Simulation summary

We ran DFT (PBEsol) on BeZn3SeTe3 (Cm, #8) and found that its formation energy per atom is -0.43 eV per atom.